Simulation summary

slab model of the cubic HfO$_{2}$ (110) surface (Fm-3m, free-standing, 12 cation layers), adsorbates: none, symmetry: constrained | r2SCAN+rVV10 (remark: not checked against measurements; keeps its phase only while its symmetry is held) | effective coordination number in cation layer 1 (counted from the surface, mean of both faces): 5.8 | effective coordination number in cation layer 2 (counted from the surface, mean of both faces): 7.6 | effective coordination number in cation layer 3 (counted from the surface, mean of both faces): 7.9 | effective coordination number in cation layer 4 (counted from the surface, mean of both faces): 8.0 | effective coordination number in cation layer 5 (counted from the surface, mean of both faces): 8.0 | effective coordination number in cation layer 6 (counted from the surface, mean of both faces): 8.0